Calculated properties

* monoclinic La3YO6 (Pm), -1.5% biaxial strain in the (001) plane, other dimensions held: HSE06@PBE calculated energy gap 5.55 eV